## polar orthorhombic (Pca21) HfO2 with Er on 6.25% of the cation sites and compensating vacancies on 1.56% of the O sites, (111) film at 0% biaxial strain, one quasi-random Hf30Er2O63 cell, single domain, axis 1 the long one and 3 along the polarization as counted from fluorite
PBEsol results
remark: not checked against measurements
effective thin-film piezoelectric coefficient d33,f (substrate-clamped, along the surface normal): -1.62 pm/V